Crystal & Symmetry & System & Functional & Remark & Result \\
\hline
MgAg2GeTe4 & Ama2 & - & AM05 & doubtful: it includes the strain energy of another functional's geometry & relative energy E$_{rel}$ (reference: I-42m ordering) -2.266 meV atom⁻¹ \\
rhombohedral ZnHgSSe & R3m & +3% (0001) biaxial strain & DFT (PBEsol) & - & volume per atom 24.7 A^3/atom \\